Simulation summary

- Ti2Ru (P4/mmm, no. 123): r2SCAN+SOC volume per atom 15 Å³/atom
- Hf2SSeTe2 (P3m1, no. 156): optB88-vdW volume per atom 28 Å³/atom